Calculated properties

L12 TaCo3 in Pm-3m (-0.75% biaxial strain in the (001) plane) was studied in HSE06 (remark: without LO-TO splitting), where its maximum zone-center phonon frequency (no LO-TO splitting) equals 315 cm-1.

Ga2Sc2AlN5 in R3m (at 6 GPa) was studied in DD-r2SCANH, where its computed minimum direct band gap equals 2.670 eV.

ScTaN2O in Ima2 was studied in MACE-MPA-0 (machine-learned potential) (remark: doubtful), where its G_Hill equals 111.3 GPa, its isotropic Young's modulus in the Voigt–Reuss–Hill (VRH) scheme equals 286.6 GPa, its Poisson's ratio (Hill) equals 0.288, its longitudinal wave speed c_L in a polycrystal equals 7.035 km s⁻¹, its polycrystalline transverse sound velocity equals 3.841 km s⁻¹ and its Debye characteristic temperature from elastic data equals 558.9 K.

Within PBEsol, BiInS2 in R3m is found to have a computed minimum direct band gap of 0.427 eV.

BaSc2ZnSe5 in I4/mcm was studied in HSE06, where its mass per unit volume equals 5.446 g/cm3, its nearest-neighbor distance averaged over all atoms equals 2.661 Å, its unit cell dimension a equals 7.775 Å, its c equals 13.87 Å and its ⟨d_NN⟩ (Sc site, 8-fold coordination) equals 2.881 Å.

Within PET-OMAD-S (machine-learned potential), BePbSn2Te4 in P2/m is found to have an enthalpy of formation of -0.1 eV atom⁻¹.

Within SG4, cubic Ti3TaN in Pm-3m (remark: without LO-TO splitting) is found to have a maximum zone-center phonon frequency (no LO-TO splitting) of 602 cm-1.

Within optB86b-vdW, trigonal Mg2Y3Sn in P-3m1 is found to have an enthalpy of formation of -0.4 eV atom⁻¹.

rhombohedral AgAl4 in R-3m (uniaxial strain ε = +2% along [11-20]) was studied in HSE06, where its computed band gap E_g equals 0.0 eV.

monoclinic AuGaS2 in Cc was studied in PBEsol, where its static ε_r equals 11.

MnIr3 in P2/m was studied in r2SCAN, where its V/N equals 14 Å^3/atom.

Within PBEsol, orthorhombic Ti2PtPdSi2 in Pmn2_1 is found to have a minimum optical phonon frequency ω_min at the Γ point (imaginary modes negative) of 87.96 cm-1.

Pb2IrRhN2 in Pmmm was studied in PBEsol (remark: without LO-TO splitting), where its maximum zone-center phonon frequency (no LO-TO splitting) equals 862 cm-1.

Within r2SCAN0, rhombohedral Cs3AuC4N4 in R3c is found to have a computed band gap E_g of 6.3 eV.

HfZr4Se10 in P-3m1 was studied in r2SCAN+rVV10, where its unit cell dimension a equals 3.781 Å, its c equals 30.94 Å, its mass per unit volume equals 5.779 g/cm3 and its nearest-neighbor distance averaged over all atoms equals 2.687 Å.

orthorhombic Hf2SnTiO8 in Cmm2 was studied in revPBE0, where its computed band gap E_g equals 4.9 eV.

tetragonal CsNaCdSe2 in I-4m2 was studied in DSH, where its computed minimum direct band gap equals 2.810 eV.

Ruddlesden–Popper Sr4Ti3O10 (under biaxial strain of -1% in the (001) plane) was studied in rigid-ion Morse (force field), where its V/N equals 13 Å^3/atom.

orthorhombic Sr2Bi2O7 in Imma was studied in r2SCAN, where its minimum optical phonon frequency ω_min at the Γ point (imaginary modes negative) equals 57.52 cm-1.

Co2Al2Si in P-3m1 was studied in HSE06 (remark: without LO-TO splitting), where its maximum zone-center phonon frequency (no LO-TO splitting) equals 394 cm-1.

Within LDA, As2SSe2 in C2/m is found to have a V/N of 21 Å^3/atom.

IrPTe in P213 was studied in TASK, where its direction-averaged hole mass m_h (harmonic mean) equals 0.333 m_e.

Within SevenNet-0 (machine-learned potential), orthorhombic CoPt3O6 in Cmmm (remark: not the ground state) is found to have a minimum optical phonon frequency ω_min at the Γ point (imaginary modes negative) of 71.07 cm-1.

Within PET-OMat-S (machine-learned potential), K2ScCl5 in P4/mmm is found to have a minimum optical phonon frequency ω_min at the Γ point (imaginary modes negative) of -35.03 cm-1.